Within PBEsol on r²SCAN geometries, B at an Ni site in a-Ni55W45 (sample mean, one value per site) (remark: the same calculation in r2SCAN missed its lab check; a learned potential made the glass; some hops differ from the host atom's; only 2 sites gave a value; sites were chosen for an easy hop of the host's atom) is found to have a ΔQ relative to Ni self-diffusion (ΔEm − Eb, vacancy mechanism, Eb > 0 for attraction) of -0.51 eV.
Pt at an Ni site in a-Ni50Zr50 (sample mean, one value per site) was studied in RPBE on r²SCAN geometries (remark: the same calculation in r2SCAN missed its lab check; a learned potential made the glass; only 2 sites gave a value; sites were chosen for an easy hop of the host's atom), where its ΔQ relative to Ni self-diffusion (ΔEm − Eb, vacancy mechanism, Eb > 0 for attraction) equals -0.15 eV.
Within r2SCAN meta-GGA, Ga at an Ni site in a-Ni60Nb40 (sample mean, one value per site) (remark: this method missed its lab check; a learned potential made the glass; only 2 sites gave a value; sites were chosen for an easy hop of the host's atom) is found to have a ΔQ relative to Ni self-diffusion (ΔEm − Eb, vacancy mechanism, Eb > 0 for attraction) of -0.34 eV.